OH⁻-mediated Ti–O bond scission in the TiO$_2$ model cluster TiF$_3$-OTi(OH)$_3$ in water, 3 further explicit waters, etchant at 1 mol/L, hydrolysis / r2SCAN-D4/SMD//B3LYP-D4 (remark: this method missed its lab check; no saddle was found, so a constrained structure stands in for it; includes the metal's uptake of water; the metal may hold too few waters; forms with a further bridge, which can be much lower, were left out) / relative Gibbs free energy of the Ti–O cleavage TS at 25 °C (separated reactants = 0) -58.9 kJ mol⁻¹
the aqueous oxidation of the Si-B bond of SiH2(OH)-BH3⁻ (a cluster model of boron-doped silicon) by H2O2 with HF, 3 further explicit waters, etchant at 1 mol/L, its parts already together, one-step oxidation / ωB97M-V/C-PCM//B3LYP-D4 (remark: this method missed its lab check; probably too high, as this functional overestimates saddles with a long O-O bond) / transition-state Gibbs free energy relative to separated reactants, Si-O and B-O formation, Si-B and O-O cleavage and H transfer at 25 °C 124.5 kJ mol⁻¹
the aqueous cleavage of the In-O bond of In(OH)F(H2O)-OIn(OH)2(H2O) (a cluster model of In2O3) by acid hydrolysis with H3O⁺, 3 further explicit waters, etchant at 1 mol/L, hydrolysis / PBE0-D3(BJ)/SMD//B3LYP-D4 (remark: this method missed its lab check; includes the metal's uptake of water; the metal may hold too few waters; forms with a further bridge, which can be much lower, were left out) / relative Gibbs free energy of the In–O cleavage TS at 25 °C (separated reactants = 0) -39.0 kJ mol⁻¹ / Gibbs free energy change from the separated reactants to the product complex at 25 °C -58.7 kJ mol⁻¹
H$_2$O$_2$ oxidation of the Ge–Ge linkage of GeH(GeH$_3$)$_2$-GeH$_3$ (a molecular model of germanium) in water, 3 further explicit waters, etchant at 1 mol/L, one-step oxidation / r2SCAN-D4/SMD//B3LYP-D4 (remark: this method missed its lab check) / relative Gibbs energy of the TS referenced to separated reactants (2 Ge-O bonds formed, Ge-Ge bond broken, O-O bond broken, 25 °C) 139.7 kJ mol⁻¹
the aqueous cleavage of the Ta-O bond of TaO(OH)2-OTaO(OH)2 (a cluster model of Ta2O5) by acid hydrolysis with H3O⁺, 2 further explicit waters, etchant at 1 mol/L, hydrolysis / PBE0-D3(BJ)/SMD//B3LYP-D4 (remark: this method missed its lab check; no saddle was found, so a constrained structure stands in for it; includes the metal's uptake of water; the metal may hold too few waters; forms with a further bridge, which can be much lower, were left out) / relative Gibbs free energy of the Ta–O cleavage TS at 25 °C (separated reactants = 0) -16.2 kJ mol⁻¹